First-principles data

crystal, symmetry, theory, remark, heat of formation [eV atom⁻¹]
orthorhombic Al4GaP5, "Imm2, No. 44", PBE+D3(BJ), doubtful: it includes the strain energy of another functional's geometry, -0.6